DFT results

Within HSE06 hybrid DFT, Ca2AgHgAs2 [P-6m2] (on the lattice of Ca2AgAuAs2) is found to have a computed band gap of 0.00 eV.
GaAl2Zn3Au3Ti3 [P-1, #2] (P-1 site ordering, fraction of unlike pairs = 56%) was studied in r2SCAN meta-GGA, where its volume equals 15.6 Å³/atom.
Within PBEsol+DMFT, AlAgCu4Co2 [Pmm2, #25] is found to have a largest lasting moment of a d shell in the paramagnet of 1.210 μB, a largest instantaneous moment of a d shell of 1.681 μB and a mass enhancement of the quasiparticles of 2.688.
Nb8TaZr3 [R3m, #160] was studied in SevenNet-0 (machine-learned potential), where its bulk modulus equals 132 GPa.
Rh2Al3 [I4/mmm] was studied in DFT (PBEsol), where its density of states within about 0.2 eV of the Fermi level equals 0.556 states/eV per atom.
Within PET-OMat-S (machine-learned potential), Al6Ni5 [Immm, #71] (+2% (001) biaxial strain) is found to have a volume of 13.1 Å³/atom.
FeCuRbTe2 [I-4m2, #119] was studied in r2SCAN meta-GGA (remark: not the ground state), where its magnetic moment equals 0.80 μB/atom.
SrAg2Hg6 [Immm] was studied in SOGGA (remark: doubtful: it includes the strain energy of another functional's geometry), where its formation energy equals -0.12 eV/atom.